## orthorhombic rubidium strontium tantalum oxide (RbSr2TaO5) [Immm, No. 71], using the RbBa2TaO5 cell parameters
HSE06 hybrid DFT results
calculated smallest direct gap: 4.723 eV

## tetragonal Cs2ZrBr5I [I4mm, No. 107], -0.8% biaxial strain parallel to (100)
SevenNet-l3i5 (machine-learned potential) results
volume: 40.5 Å³ per atom

## monoclinic B2Al2PAs3 [Cm, No. 8]
SevenNet-0 (machine-learned potential) results
energy of formation: -0.09 eV per atom

## tetragonal MgLa2SiO6 [I4/m, No. 87]
RPA@r2SCAN results
energy of formation: -3.45 eV per atom

## cubic cobalt rhodium silicide (CoRh3Si8) [Pm-3m, No. 221]
r2SCAN+rVV10 results
remark: doubtful: it includes the strain energy of another functional's geometry
energy of mixing from CoSi2 and RhSi2 in the Fm-3m structure: -4.207 meV/atom

## monoclinic Al2S2ClBr [Cm, No. 8]
HSE06+D3 results
calculated band gap: 4.48 eV

## cubic K3SbTe4 [I-43m, No. 217]
r2SCAN meta-GGA results
lattice constant a: 8.568 Å
density: 3.958 g/cm³
mean distance to the nearest neighbour: 3.034 Å

## O1-NiO2
rVV10 results
remark: doubtful
lattice constant c: 4.282 Å

## rhombohedral Pb2Ge2STe3 [R3m, No. 160]
HSE06 hybrid DFT results
volume: 29.3 Å³ per atom

## orthorhombic magnesium zirconium oxide (Mg2ZrO4) [Imma, No. 74]
HLE16 results
calculated smallest direct gap: 4.015 eV

## monoclinic In3SiCN3 [Pm, No. 6]
PET-OMat-S (machine-learned potential) results
lowest optical phonon at the zone centre (negative if imaginary): 89.27 cm⁻¹

## zinc-blende HgS, +1% biaxial strain parallel to (001)
DFT (PBEsol) results
energy relative to the unstrained cell: 0.577 meV/atom
mean in-plane stress, positive in tension: 0.390 GPa

## monoclinic Ba5AsP7 [Cm, No. 8]
r2SCAN meta-GGA results
volume: 30.4 Å³ per atom

## Si4GeSn3 [Cmm2], +3% biaxial strain in the (001) plane
DFT (PBEsol) results
density of states within about 0.2 eV of the Fermi level: 0.044 states/eV per atom
energy relative to the unstrained cell: 14.41 meV/atom
mean in-plane stress, positive in tension: 2.924 GPa

## triclinic Cd4Zn2Se2Te3S [P1, No. 1]
r2SCAN meta-GGA results
lowest optical phonon at the zone centre (negative if imaginary): 35.59 cm⁻¹

## monoclinic SrOCl [C2/m, No. 12]
HSE06+D3 results
calculated smallest direct gap: 4.952 eV